Calculated properties

[HISS] monoclinic hafnium dioxide, titanium interstitial defect, M_tot = 0 μ_B at q = 0, M_tot = 1 μ_B at q = -1 (remark: the spin is unsure; a lower electronic state was found; such values missed their lab check): vertical photoionization energy (electron release from charge -1) = 1.58 eV